We ran r²SCAN on r²SCAN+rVV10 geometries on a free-standing 6-cation-layer (10-11) slab of hexagonal P-3m1 La2O3 (2×1 slab supercell, top and bottom each binding 5 H2O per 55 Å² cell, (hkl) in the 3.9 × 3.9 × 6.1 Å setting) (remark: not checked against measurements) and found that its energy relative to bulk hexagonal (P-3m1) phase and free H2O at 0 K is -263.3 meV per cation.